Task: estimate the r²SCAN result for Ca$_2$Rh$_3$As (calcium rhodium arsenide) [R$\bar{3}$m, rhombohedral].
Answer: formation energy -0.74 eV per atom

Task: estimate the OFR2 result for Sr$_2$Ni$_3$ intermetallic [P$\bar{3}$m1, trigonal].
Answer: formation energy -0.08 eV per atom

Q: What does HSE06 give for Ti$_4$WGa$_3$ intermetallic [P4/mmm, tetragonal] (remark: doubtful: it includes the strain energy of another functional's geometry)?
A: The formation energy is -0.39 eV per atom.

Task: estimate the PET-MAD-S 1.6 (machine-learned potential) result for Br$_2$I$_2$PbTl$_2$ [C2/m, monoclinic].
Answer: formation energy -1.01 eV per atom

Task: estimate the LDA result for Ca$_2$AgSn intermetallic [Fm$\bar{3}$m, cubic].
Answer: formation energy -0.61 eV per atom

Q: What does r²SCAN give for HfZr$_2$Zn$_3$ intermetallic [P4/mmm, tetragonal]?
A: The formation energy is -0.30 eV per atom.

Q: What does HSE06 give for CGeW$_2$ [R3m, rhombohedral] (remark: doubtful: it includes the strain energy of another functional's geometry)?
A: The formation energy is 0.24 eV per atom.

Task: estimate the r²SCAN result for As$_2$BaP [C2/m, monoclinic].
Answer: formation energy -0.80 eV per atom

Q: What does PET-OMAD-S (machine-learned potential) give for Ca$_3$Cl$_3$P perovskite?
A: The formation energy is -2.07 eV per atom.

Q: What does r²SCAN give for As$_2$Nb$_3$P$_2$Ta [Cm, monoclinic]?
A: The formation energy is -0.92 eV per atom.

Q: What does PBEsol give for Ba8Ge2AsP [I4/mmm]?
A: The formation energy is -0.69 eV per atom.

Task: estimate the SevenNet-l3i5 (machine-learned potential) result for ordered Fe$_2$Sb$_{0.25}$As$_{0.75}$ [I4mm, tetragonal] (remark: doubtful: it relaxed to a cell whose proportions differ from the given one's by over 8%).
Answer: formation energy -0.09 eV per atom

Task: estimate the LDA result for Cu$_2$ScGaS$_4$ (copper scandium gallium sulfide) [I$\bar{4}$, tetragonal].
Answer: formation energy -0.97 eV per atom

Q: What does LDA give for Ag3P11 [Cm] (remark: doubtful: it includes the strain energy of another functional's geometry)?
A: The formation energy is -0.02 eV per atom.

Task: estimate the r²SCAN result for AsGa$_3$Sb$_2$ [Pmm2, orthorhombic].
Answer: formation energy -0.28 eV per atom

Task: estimate the vdW-DF result for Zn2ZrO4 [Imma].
Answer: formation energy -2.56 eV per atom